Neutral antisite Pb on the Mg sublattice in intermetallic Cs$_{2}$MgPb (#63) (simulation box of 32 atoms) was studied in PBE0, where its calculated widest gap in the density of states around E$_{F}$ equals 0.982 eV and its calculated HOMO-LUMO energy gap ΔE$_{HL}$ equals 0.982 eV.